Q: What does HSE06 + spin-orbit coupling give for In0.9375Ga0.0625As0.3125Sb0.6875/In0.6875Ga0.3125As0.25Sb0.75 on In0.375Al0.625Sb(110) (remark: a layer has next to no gap)?
A: The electron barrier from the first layer into the second is 0.011 eV, the theoretical first layer's gap is 0.041 eV and the theoretical second layer's gap is 0.062 eV.